- β-Si₃N₄ [P6₃/m, hexagonal], Mn_Si defect, total magnetic moment 4 μB for q = -1 and 5 μB for q = -2: HISS (remark: this method missed its lab check) (-1/-2) CTL above the VBM 3.12 eV, (-1/-2) CTL below the CBM 3.50 eV
- polar orthorhombic (Pca21) HfO2 with Ca on 3.12% of the cation sites and compensating vacancies on 1.56% of the O sites, (001) film at -2% biaxial strain, one quasi-random Hf31CaO63 cell, uniform polarization reversal through the tetragonal structure: DFT (LDA) (remark: the same calculation in r2SCAN+rVV10 missed its lab check; real films switch at far lower fields) forward-switching intrinsic Ec, from the steepest gradient of the energy–polarization path 13.7 MV/cm, intrinsic coercive field from max. dE/dP along the path, backward switching 11.7 MV/cm
- the reaction cyclo[CH(SiH2)CHCHCHCH]* → cyclo[CH(SiH)CHCHCHCH]* + H* on Si-terminated MnP-type RhSi(011) (axes b < a < c): RPBE//rev-vdW-DF2 forward activation barrier from the adsorbed reactant 0.47 eV
- gas-phase ion-pair formation e⁻ + InMe2(vinyl) → InMe2⁺ + C2H3⁻ + e⁻: B2GP-PLYP-D3(BJ)//ωB97X-D3(BJ) (remark: not checked against measurements) minimum energy thermochemically required for the reaction at 0 K 8.25 eV
- clean (0001) facet of Ru, tetrakis(dimethylamido)titanium adsorbed on a full inhibitor layer of bis(dimethylamino)dimethylsilane (bound by SiMe2(NMe2)2 → SiC6H17N2* + ½ H2; 1.9 per nm²), less one molecule per cell,, A = 1.57 nm² per cell: transition-state theory on r²SCAN+rVV10 (remark: not checked against measurements; it binds more strongly between the inhibitors; rates may be too high at low temperature; with estimated vibrations) activation energy of non-dissociative desorption at 250 °C (Arrhenius) 1.08 eV, log10(ν_des / s⁻¹) for desorption of the intact molecule at 250 °C 18.8, log10(k_des/s⁻¹) for molecular desorption at 150 °C 5.9, log10(k_des/s⁻¹) for molecular desorption at 250 °C 8.4, log10(k_des/s⁻¹) for molecular desorption at 350 °C 10.1
- initially bare monoclinic HfO2(-111), then modified (O replaced by 2 F: 0.8 per nm²), recoil ejection of HfF from the surface, kick along the outward normal to the group HfF as a whole with ligands that it shared with its neighbours, which has 5 Hf-O, 1 Hf-F and 1 F-Hf bonds to the surface and whose Hf lies 1.23 Å below the highest atom, 1.31 nm² cell at 0 K: DFT-r2SCAN (remark: not checked against measurements) ΔE for removal of neutral HfF to infinity (all atoms frozen) 21.86 eV
- P substituting for W at the coincidence interface of tetragonal WSi2(110) with Si-terminated 3C-SiC(111), one solute atom per 0.71 nm², matched at 4:9 surface cells, rotated by 0.2°, SiC strained by -1.7% and -2.5%: RPBE (remark: the same calculation in r2SCAN missed its lab check; an idealized interface, with no sites tried inside the SiC; includes a transfer of charge that parted faces wouldn't have) Rice-Wang change in work of separation per solute atom, solute on the SiC fracture surface (negative if embrittling) -3.46 eV
- hydrogen-passivated Si₀.₅Ge₀.₅(100)-(2×1) surface with a single H on every dimer atom, Ge2H6 adsorbed, A = 1.22 nm² per cell: HSE06-D3(BJ)//r²SCAN+rVV10 (remark: not checked against measurements; one random arrangement of the alloy) adsorption energy for molecular (undissociated) adsorption, negative if favourable -0.56 eV
- the first transition state in the aqueous cleavage of the Si-N bond of Si(NHSiH3)3-NH2 (a cluster model of silicon nitride) by HF with acetic acid, 3 further explicit waters, etchant at 1 mol/L, its parts already together, associative path; at this point: Si-F forms: ωB97M-V/SMD//B3LYP-D4 Wiberg index of the scissile Si–N bond to the leaving group 0.55, q_IAO(central Si) 1.74 e, partial charge on the leaving nitrogen from intrinsic atomic orbital analysis -0.78 e, WBI of the forming Si–F bond 0.21
- reaction Sc(NH₂)₃(g) → Sc(NH₂)₂(g) + NH₂(g): CCSD(T)//ωB97X-D3(BJ) (remark: not checked against measurements) bond cleavage energy at 0 K 4.44 eV
- the aqueous cleavage of the Si-C bond of Si(OH)3-CH2SiH3 (a cluster model of SiC or SiCO) by F⁻ with NH4⁺, 3 further explicit waters, etchant at 1 mol/L, its parts already together, associative path: PBE0-D3(BJ)/SMD//B3LYP-D4 (remark: this method missed its lab check) Gibbs free energy of activation ΔG‡ at 25 °C for the greatest climb from the reactants or any previously reached minimum 134.4 kJ/mol, log10 of the reaction rate per bond in 1/s from the Eyring equation at 25 °C with the preassociated etchant complex at 1 M -10.7
- interstitial C in a bcc W Σ27 (1 4̄ 1)/(1̄1 4̄ 5) asymmetric GB with 35.4° misorientation, ML-potential energy ranking 1 of 77 (1 = lowest energy), solute loading 0.78 atoms per nm²: LAK + Landauer transport (remark: the same calculation in r2SCAN missed its lab check on pure metals' clean boundaries; the solute changed the boundary's structure) solute-induced increase in specific grain boundary resistance 0.075 fΩ m², AR 1.73 fΩ m², average reflection probability R for electrons incident from the (1 4̄ 1) grain 57.3 %, average reflection probability R for electrons incident from the (1̄1 4̄ 5) grain 55.6 %, area-normalized Landauer conductance 0.3261 ×10¹⁵ S/m²
- TiO₂:Ca,F (rutile, 1 Ca_Ti + 2 F_O in 8 f.u.), energetically preferred among sampled configurations, mechanically free, P1 structure: r²SCAN+rVV10 (remark: not checked against measurements) effective co-ordination number of titanium 5.4, maximum deviation of titanium from its ideal crystallographic position 0.25 Å, maximum deviation of oxygen from its ideal crystallographic position 0.33 Å, maximum deviation of fluorine from its ideal crystallographic position 0.31 Å
- gaseous GaH2(OSiMe3)⁺, doublet, cation of: dihydrido(trimethylsiloxo)gallium: ωB97X-D3(BJ) zero-point energy correction 3.454 eV
- isolated neutral Ca–Cd diatomic system, lowest electronic state found, unrestricted calculation: scalar-relativistic r²SCAN net number of unpaired electrons at 0.6 Å 2, net number of unpaired electrons at 0.7 Å 2, net number of unpaired electrons at 0.8 Å 2, net number of unpaired electrons at 0.9 Å 2, net number of unpaired electrons at 1 Å 2, net number of unpaired electrons at 1.1 Å 2
- H_i in a-In-Zn-O (In:Zn = 1:1), averaged over sites, EF = CBM, ½H₂ reference: DD-PBE0 (remark: a learned potential made the glass; not checked against measurements; some of its traps are shallow in r2SCAN, and may ionise in a larger cell) formation energy in charge state -1 0.53 eV, formation energy in charge state -1 (hydride configurations only for charge -1) 1.04 eV
- Si(100)-(2×1), with one F on each dimer atom, etch step (*Si)2(*SiF)Si• + CH3Cl(g) → (*Si)2(*SiF)SiCl + CH3(g) (the dangling bond taking Cl from CH3Cl), 1.18 nm² cell: HSE06-D3(BJ)//r²SCAN+rVV10 (remark: this method missed its lab check on barriers; semilocal DFT tends to lower or remove radicals' barriers) reaction barrier measured from the adsorbed initial state 0.45 eV, energy of the transition state with respect to the infinitely separated reactants 0.07 eV, E(TS) − E(adsorbed products) 0.57 eV, overall reaction barrier, taken as the greatest climb from any state to a later one on the energy profile including desorption 0.45 eV
- polar orthorhombic (Pca21) ZrO2 with Ge on 6.25% of the cation sites, (111) film at -2% biaxial strain, one quasi-random Zr30Ge2O64 cell, uniform polarization reversal with the polar and spacer layers swapping roles: r²SCAN+rVV10 (remark: not checked against measurements) ΔE between final and initial polarization states, E_final − E_initial, with dopants kept on their original sites 0.0 meV per formula unit, ½ΔP on switching, c-axis component 45.8 μC/cm², projection of the spontaneous electric polarisation onto the film normal 27.5 μC/cm²
- amorphous InGaZnO_x (In/Ga/Zn molar ratio 5/1/6), Zn atom (neighbours O at 1.95, 1.96, 1.99 and 2.00 Å; nearest metal Zn at 3.04 Å; 2.65 Å from the defect) at interstitial H (charge 0; as H on metal; nearest metals Ga at 1.8 Å, Zn at 2.6 Å, Zn at 2.7 Å, Ga at 2.7 Å and In at 3.1 Å): DFT-r2SCAN (remark: a learned potential made the glass; this form is never the stable one in HSE06) Ns↑ − Ns↓ in the atom's PAW sphere -0.002 electrons, atomic p spin population (PAW sphere) -0.002 electrons, d contribution to the atomic spin moment inside the PAW sphere 0.001 electrons
- gaseous OtBu, name: tert-butoxyl radical: B2GP-PLYP-D3(BJ)//ωB97X-D3(BJ) (remark: not checked against measurements) vertical ionization energy 9.84 eV, adiabatic ionization energy (rearranged cation) 5.81 eV, vertical electron affinity EA_v 1.60 eV, vertical photodetachment energy of the anion 1.99 eV
- amorphous In-Zn-O with In:Zn = 1:5, Zn atom (bonded to 4 O; 3.73 Å from the defect) at an O vacancy holding two H (charge 0; as two H on metals; the missing O was bonded to 3 In; nearest metals In at 2.0 Å, In at 2.3 Å, In at 2.8 Å, Zn at 3.5 Å and Zn at 3.6 Å): HSE06 on r²SCAN geometries (remark: such values missed their lab check; a learned potential made the glass) ⁶⁷Zn quadrupolar coupling constant C_Q -18.2 MHz
- bare Cu(111), RuO4 adsorbed on a full inhibitor layer of hexafluoroacetylacetone (enol) (bound by Hhfac → C5HO2F6* + ½ H2; 2.7 per nm²), less one molecule per cell,, 1.48 nm² cell: transition-state theory on r²SCAN+rVV10 (remark: not checked against measurements; with estimated vibrations) activation energy of non-dissociative desorption at 250 °C (Arrhenius) 3.75 eV, log10(ν_des / s⁻¹) for desorption of the intact molecule at 250 °C 17.0, log10(k_des/s⁻¹) for molecular desorption at 150 °C -27.6, log10(k_des/s⁻¹) for molecular desorption at 250 °C -19.1, log10(k_des/s⁻¹) for molecular desorption at 350 °C -13.3
- monoclinic HfO2(010) between TiN(001) electrodes with 7.5 more O per nm², Hf atom (bonded to 7 O at 2.01 to 2.23 Å; 3.4 Å from the defect's centre; 3.7 Å into the monoclinic HfO2(010) from the electrode's outer plane) at La on Hf's site (3.0 Å into the monoclinic HfO2(010) from the electrode's outer plane) in a stack: r²SCAN ΔSCF (remark: atoms' shifts narrowly missed their lab check; one small model of the interface; includes a wider rearrangement of the stack; the frozen core made Hf's shifts 21% too large in test molecules) defect-induced shift in the Hf 4f binding energy of the same atom -0.71 eV
- the reaction SiH2F2* → SiHF2* + H* on Si-terminated tetragonal WSi2(112): harmonic transition-state theory on RPBE//rev-vdW-DF2 200 °C forward rate constant, log10(k/s⁻¹) 5.8, 300 °C forward rate constant, log10(k/s⁻¹) 6.7, 400 °C forward rate constant, log10(k/s⁻¹) 7.4, base-10 logarithm of the per-site reverse rate constant in s⁻¹ at 300 °C and unit coverages -2.1, log₁₀ of the surface reaction probability per collision from the gas phase at 300 °C -9.4